Computed values

r2SCAN gives cubic Co3Ni in Pm-3m, cubic an E_form of -0.01 eV/atom.
r2SCAN predicts that trigonal Co2Ir in P-3m1, trigonal has an incompressibility of 261 GPa.
r2SCAN predicts that a (10-10)-oriented hexagonal Zn2TiON2 surface in P63mc, hexagonal (remark: on (10−10), C next to Ti, H to N and Ti) has a r2SCAN activation energy for CH4 dissociation from the gas phase of 0.16 eV, a r2SCAN CH4* dissociation barrier of 0.66 eV and a transition-state (TS) energy for CH4 splitting at the r2SCAN level of 0.16 eV.
r²SCAN+rVV10 predicts that monoclinic LaAsS in P21/m, monoclinic has a shear modulus G of 47 GPa and a tensile modulus of 116 GPa.